First-principles data

r²SCAN+rVV10 predicts that C8H8BiCl3N4 (P-1, #2) has a rate of change of the band gap with pressure of -124 meV/GPa, a theoretical bandgap volume deformation potential αV of 1.75 eV, a theoretical slope of the minimum direct gap vs. ln(V/V0) of 1.69 eV and an incompressibility K of 14.2 GPa.

r²SCAN+rVV10 predicts that CsCuInBr6 (P1, #1) has an electron effective mass at 20° from the c axis of 41 m0.